[GGA-PBEsol] BaZnCO3F2 (space group P63/m, hexagonal), +3% (10-10) biaxial strain: conduction-band effective mass = 0.53 m_0
[GGA-PBE] Fe4Co3Pt (space group P4/mmm, tetragonal), +2% (100) biaxial strain: magnetic moment = 2.14 μ_B/atom